Computed values

crystal; symmetry; system; functional; volume [Å³ per atom]
V2WTiO8; Pm; -; PW91; 10.7
Sn3Si4Ge7; R3m; R3m-type order, 43% pairs of dissimilar atoms; PBEsol; 24.2
MoAl2; I41/amd; under an applied pressure of 2 GPa; PBE; 15.0
CGe4Si7; Cm; -; LDA; 18.4